DFT results

r2SCAN+U+rVV10 gives triclinic WSCl4 (P-1) a tungsten 5d occupation number per atom of 4.3, a sulfur 3p occupation number per atom of 4.1, a S 3p-band center vs. VBM (occupied states) of -1.70 eV, a chlorine 3p occupation number per atom of 5.3 and a Cl 3p-band center vs. VBM (occupied states) of -1.98 eV. r2SCAN+rVV10 gives orthorhombic C5H4ClN3O2 (Pnma) a carbon 2p occupation number per atom of 2.5, a C 2p-band center vs. VBM (occupied states) of -5.12 eV, a hydrogen 1s occupation number per atom of 0.6, a H 1s-band center vs. VBM (occupied states) of -6.55 eV, an oxygen 2p occupation number per atom of 4.4 and an O 2p-band center vs. VBM (occupied states) of -3.32 eV. r2SCAN+rVV10 gives rhombohedral MgHg3Cl8 (R-3m) a mercury 5d occupation number per atom of 10, a Hg 5d-band center vs. VBM (occupied states) of -5.18 eV, a chlorine 3p occupation number per atom of 5.6 and a Cl 3p-band center vs. VBM (occupied states) of -1.80 eV. r2SCAN+rVV10 gives orthorhombic K2CePd3S6 (Fmmm) a potassium 3p occupation number per atom of 6.0, a K 3p-band center vs. VBM (occupied states) of -13.32 eV, a cerium 5d occupation number per atom of 2.3, a cerium 4f occupation number per atom of 1.0, a Ce 4f-band center vs. VBM (occupied states) of -0.85 eV and a palladium 4d occupation number per atom of 8.8. DFT-r2SCAN predicts that hexagonal TcOs (P-6m2) has a technetium 4d occupation number per atom of 6.0, a technetium 4d band centre (filled states only, Fermi level at zero) of -2.95 eV, an osmium 5d occupation number per atom of 6.8 and an osmium 5d band centre (filled states only, Fermi level at zero) of -3.49 eV. DFT-r2SCAN gives Rh3CuZn2 (Cmmm) a rhodium 4d occupation number per atom of 8.6, a rhodium 4d band centre (filled states only, Fermi level at zero) of -2.08 eV, a copper 3d occupation number per atom of 9.6, a copper 3d band centre (filled states only, Fermi level at zero) of -2.63 eV, a zinc 3d occupation number per atom of 10 and a zinc 3d band centre (filled states only, Fermi level at zero) of -6.76 eV. DFT-r2SCAN gives hexagonal Ti4SiPN2 (P-6m2) a titanium 3d occupation number per atom of 2.8, a titanium 3d band centre (filled states only, Fermi level at zero) of -3.03 eV, a silicon 3p occupation number per atom of 2.9, a silicon 3p band centre (filled states only, Fermi level at zero) of -3.56 eV, a phosphorus 3p occupation number per atom of 3.7 and a phosphorus 3p band centre (filled states only, Fermi level at zero) of -3.94 eV. DFT-r2SCAN predicts that tetragonal Ca2RhPt3Si4 (P-4m2) has a rhodium 4d occupation number per atom of 8.5, a rhodium 4d band centre (filled states only, Fermi level at zero) of -3.27 eV, a platinum 5d occupation number per atom of 9.0, a platinum 5d band centre (filled states only, Fermi level at zero) of -4.60 eV, a silicon 3p occupation number per atom of 3.0 and a silicon 3p band centre (filled states only, Fermi level at zero) of -4.10 eV. DFT-r2SCAN gives monoclinic Y2Ir2Ga (C2/c) a gallium 4p occupation number per atom of 2.3 and a gallium 4p band centre (filled states only, Fermi level at zero) of -3.19 eV. r2SCAN+rVV10 predicts that triclinic C7H3Cl2NO (P-1) has a carbon 2p occupation number per atom of 2.6, a C 2p-band center vs. VBM (occupied states) of -5.37 eV, a hydrogen 1s occupation number per atom of 0.6, a H 1s-band center vs. VBM (occupied states) of -6.78 eV, an oxygen 2p occupation number per atom of 4.7 and an O 2p-band center vs. VBM (occupied states) of -5.20 eV. r2SCAN+rVV10 predicts that triclinic C19H30I2N5Rh (P1) has a carbon 2p occupation number per atom of 2.9, a C 2p-band center vs. VBM (occupied states) of -5.29 eV, an iodine 5p occupation number per atom of 5.6 and an I 5p-band center vs. VBM (occupied states) of -0.69 eV. r2SCAN+rVV10 predicts that triclinic CsKGeTe3 (P-1) has a germanium 4p occupation number per atom of 2.5, a tellurium 5s occupation number per atom of 1.8, a Te 5s-band center vs. VBM (occupied states) of -9.98 eV, a tellurium 5p occupation number per atom of 4.6 and a Te 5p-band center vs. VBM (occupied states) of -1.30 eV. r2SCAN+rVV10 gives triclinic C11H11N3O (P-1) a carbon 2p occupation number per atom of 2.8, a C 2p-band center vs. VBM (occupied states) of -4.38 eV, a hydrogen 1s occupation number per atom of 0.6, a H 1s-band center vs. VBM (occupied states) of -5.71 eV, an oxygen 2p occupation number per atom of 4.7 and an O 2p-band center vs. VBM (occupied states) of -2.32 eV. r2SCAN+U gives monoclinic Sr2NiTeO6 (P2_1/c) a nickel 3d occupation number per atom of 8.2, a Ni 3d-band center vs. VBM (occupied states) of -2.59 eV, a tellurium 5s occupation number per atom of 0.7, a Te 5s-band center vs. VBM (occupied states) of -9.28 eV, a tellurium 5p occupation number per atom of 1.2 and a Te 5p-band center vs. VBM (occupied states) of -5.35 eV. r2SCAN+rVV10 gives rhombohedral Cs5Rb3Br8 (R-3m) a cesium 5p occupation number per atom of 6.0, a Cs 5p-band center vs. VBM (occupied states) of -6.27 eV, a rubidium 4p occupation number per atom of 6.0, a Rb 4p-band center vs. VBM (occupied states) of -8.78 eV, a bromine 4p occupation number per atom of 5.8 and a Br 4p-band center vs. VBM (occupied states) of -0.34 eV. DFT-r2SCAN gives tetragonal Ca2AgSn8 (P4/mmm) a silver 4d occupation number per atom of 9.8, a silver 4d band centre (filled states only, Fermi level at zero) of -5.53 eV, a tin 5s occupation number per atom of 1.7, a tin 5s band centre (filled states only, Fermi level at zero) of -6.89 eV, a tin 5p occupation number per atom of 2.7 and a tin 5p band centre (filled states only, Fermi level at zero) of -2.96 eV.